First-principles data

SevenNet-l3i5 (machine-learned potential) gives the (11-20) surface of millerite (NiS) (R3m) (18.8 Å film) a surface energy of 0.32 J/m2.

LDA gives a two-dimensional structure of W₄SeTe₇ (Pm) (1-layer slab) (remark: doubtful: it includes the strain energy of another functional's geometry) a formation energy of -0.03 eV/atom.

PBE predicts that the (100) face of manganese vanadium oxide MnVO₄ (Cmmm) (t_film = 6.4 Å) has a surface energy of 0.44 J/m2.

r2SCAN gives Bi2Te3 (R-3m) (remark: doubtful: it includes the strain energy of another functional's geometry) a formation energy of -0.25 eV/atom. In experiments on it, the formation enthalpy is -78.24 kJ/mol (298 K).

PBE gives the (112̄0) 2H-aluminum nitride surface (t_film = 6.2 Å) a calculated smallest direct gap of 2.899 eV. In the lab, bulk AlN (2H, P63mc) shows a band gap of 6.2 eV (300 K).

r2SCAN gives the (110) surface of Hf4TiN5 (I4/mmm) (6.7 Å film) (remark: doubtful: it includes the strain energy of another functional's geometry) a surface energy of 1.56 J/m2.

SevenNet-0 (machine-learned potential) gives SiGe₃ (Imm2) a volume of 22.8 Å³/atom.

r2SCAN predicts that Ga₃InP₂As₂ (Pm) has a shear modulus (Hill average) of 44.91 GPa, a Young's modulus (Hill average) of 112.1 GPa, an energy of mixing from In2PAs and Ga2PAs in the Pmn21 structure of 14.88 meV/atom, a Poisson's ratio (Hill average) of 0.248, a Vickers hardness (empirical estimate) of 6.781 GPa and a longitudinal speed of sound in a polycrystal of 5.244 km/s.

PBE predicts that a two-dimensional structure of Ge₆As₅P (remark: doubtful) has an electron affinity of 3.80 eV.

RPBE gives a (100) film of TiNbO4 (about 10 Å thick ({110} on the underlying tetragonal axes), with Se for the outermost O) a net magnetic moment of 0.07 μB/atom.

revPBE predicts that the (111) face of La-In compound LaIn₃ (Pm3̄m) (t_film = 5.4 Å) has a density of states within about 0.2 eV of the Fermi level of 0.531 states/eV per atom.

PBE predicts that the (112̄0) HgCdSSe surface (R3m) (t_film = 4.2 Å) has an electron affinity of 3.76 eV.